Simulation summary

According to DFT-r2SCAN, CuZn2GaO4 [P-3m1] has a net spin moment of 0.0 μB per atom.

At the r²SCAN+U level, Fe3 Li4 O8 [P4₃32] shows a net spin moment of 0.0 μB per atom.

According to DFT-r2SCAN, Pt2 Si1 Y1 [Cmcm] has a net spin moment of 0.0 μB per atom.

At the DFT-r2SCAN level, Bi2 Fe2 Mo2 O13 [P312] (remark: the magnetic order is undecided) shows a net spin moment of 0.1 μB per atom.

According to DFT-r2SCAN, LiAuF6 [P21/c] has a net spin moment of 0.0 μB per atom.

At the DFT-HSE06 level, BeCO₃·H₂O [Cc] shows a net spin moment of 0.0 μB per atom.

At the DFT-PBE level, Bi1 Li7 S2 [I4₁md] shows a net spin moment of 0.0 μB per atom.

According to r²SCAN+rVV10, Cs1 Se6 Zr2 [Immm] has a net spin moment of 0.0 μB per atom.

According to DFT-r2SCAN, BeSbF5 [P21] has a net spin moment of 0.0 μB per atom.

According to DFT-r2SCAN, Al7 La3 Si1 Sr1 [R3m] has a net spin moment of 0.0 μB per atom.

At the DFT-r2SCAN level, Hf5Bi3N [P63/mcm] shows a net spin moment of 0.0 μB per atom.

At the PBE0 level, La1 O6 Os1 Ra2 [Fm-3m] shows a net spin moment of 0.0 μB per atom.

At the DFT-r2SCAN level, Fe1 Ni1 S4 Sn1 [P2/m] shows a net spin moment of 0.0 μB per atom.

At the r²SCAN+U+rVV10 level, MnF₂·H₂O [Amm2] shows a net spin moment of 0.0 μB per atom.

At the DFT-r2SCAN level, zinc phosphorus triselenide [R-3] shows a net spin moment of 0.0 μB per atom.

According to DFT-r2SCAN, Mn2 Na1 O6 Pr1 [R32] (remark: 4f moments left out) has a net spin moment of 0.0 μB per atom.